Computed values

polar orthorhombic (Pca21) HfO2 with In on 12.5% of the cation sites and Nb on 12.5% of the cation sites, at zero stress, single quasirandom Hf24In4Nb4O64 supercell without domain walls, tensor axes: 1 long axis, 3 along P (P = 0 in fluorite) | DFT-PBEsol (remark: not checked against measurements) | 33 component of the piezoelectric stress tensor e: -1.55 C/m2 | 31 component of the piezoelectric stress tensor e: -2.38 C/m2 | 32 component of the piezoelectric stress tensor e: -1.60 C/m2 | 15 component of the piezoelectric stress tensor e: -0.36 C/m2 | 24 component of the piezoelectric stress tensor e: 0.70 C/m2
w-AlN with Ca at 6.25% of the metal sites and charge-balancing vacancies at 2.08% of the N sites, zero stress, one Al45Ca3N47 special quasirandom structure (SQS), single-domain | r2SCAN+rVV10 (remark: not checked against measurements) | 33 component of the piezoelectric stress tensor e: 2.35 C/m2 | 31 component of the piezoelectric stress tensor e: -0.29 C/m2 | 15 component of the piezoelectric stress tensor e: -0.33 C/m2 | effective piezoelectric stress coefficient e31,f of a clamped film: -1.02 C/m2
wurtzite AlN with Ca on 16.7% of the cation sites and Si on 16.7% of the cation sites, (0001) film at -1% biaxial strain, one quasi-random Al32Ca8Si8N48 cell, single domain | DFT-r2SCAN (remark: not checked against measurements; functionals disagree widely) | 33 component of the piezoelectric stress tensor e: 0.56 C/m2
Zr-doped polar orthorhombic (Pca2_1) HfO2 with Zr on 75% of cation sites, the dopants filling adjacent cation planes normal to the polar phase's c axis in turn, zero external stress, Zr24Hf8O64 periodic cell, one domain, index 1 for the long axis and 3 for the polar axis, pointing along P relative to fluorite | r2SCAN+rVV10 (remark: not checked against measurements) | 33 component of the piezoelectric stress tensor e: -1.58 C/m2 | 31 component of the piezoelectric stress tensor e: -1.63 C/m2 | 32 component of the piezoelectric stress tensor e: -1.77 C/m2 | 15 component of the piezoelectric stress tensor e: -0.25 C/m2 | 24 component of the piezoelectric stress tensor e: 0.71 C/m2